Calculated properties

r2SCAN run on amorphous Ga2O3, Ga atom (with a share of the trapped electrons; neighbours O at 1.86, 1.94, 1.98 and 2.26 Å; nearest metal Ga at 2.53 Å; 1.81 Å from the defect) at an O vacancy with one H 3.0 Å away (charge -1; as H on metal; the missing O was bonded to 3 Ga; the metals nearest to the vacant site are Ga at 1.5 Å, Ga at 1.8 Å, Ga at 2.3 Å, Ga at 3.2 Å and Ga at 3.5 Å) (remark: not checked against measurements; a learned potential made the glass; metals trap two of the electrons; without the cell's charged background, about 0.2 eV higher per unit of positive charge; with the core hole its sign may differ) finished: initial-state ΔBE(Ga 1s) vs. the Ga mean in the defect-free film = 0.16 eV, initial-state gallium 1s core-electron binding energy minus that of the same atom without the defect = -0.10 eV
r2SCAN run on In-Ga-O in the amorphous phase (In:Ga at. ratio 1:5), Ga atom (neighbours O at 1.83, 1.83, 1.86 and 1.95 Å; nearest metal Ga at 2.75 Å; 3.12 Å from the defect) at an O vacancy (charge +2; the missing O was bonded to 3 Ga; nearest metals Ga at 2.2 Å, Ga at 2.6 Å, Ga at 2.9 Å, Ga at 3.1 Å and Ga at 3.1 Å) (remark: not checked against measurements; a learned potential made the glass; without the cell's charged background, about 0.2 eV higher per unit of positive charge; with the core hole its sign may differ) finished: initial-state ΔBE(Ga 1s) vs. the Ga mean in the defect-free film = 1.03 eV, initial-state gallium 1s core-electron binding energy minus that of the same atom without the defect = 0.48 eV
r2SCAN run on a-InGaZnO (In:Ga:Zn = 1:4:1), Ga atom (bonded to 4 O; 3.82 Å from the defect) at interstitial H (charge -1; as a hydroxyl; nearest metals Ga at 2.3 Å, Zn at 2.6 Å, Ga at 2.6 Å, In at 2.8 Å and Zn at 2.9 Å) (remark: not checked against measurements; a learned potential made the glass; metals trap two of the electrons, and in HSE06 such forms are almost never as stable as charge +1; includes a lasting rearrangement of the glass; without the cell's charged background, about 0.2 eV higher per unit of positive charge; with the core hole its sign may differ) finished: initial-state ΔBE(Ga 1s) vs. the Ga mean in the defect-free film = -0.54 eV, initial-state gallium 1s core-electron binding energy minus that of the same atom without the defect = -0.01 eV
r2SCAN run on Ga-Zn-O in the amorphous phase (Ga:Zn at. ratio 2:1), Ga atom (bonded to 5 O; to 4 O without the defect; 3.81 Å from the defect) at an O vacancy (charge 0; the missing O was bonded to 3 Ga; nearest metals Ga at 1.4 Å, Ga at 1.9 Å, Ga at 2.7 Å, Zn at 3.2 Å and Ga at 3.5 Å) (remark: not checked against measurements; a learned potential made the glass; with the core hole its sign may differ) finished: initial-state ΔBE(Ga 1s) vs. the Ga mean in the defect-free film = -0.10 eV, initial-state gallium 1s core-electron binding energy minus that of the same atom without the defect = -0.42 eV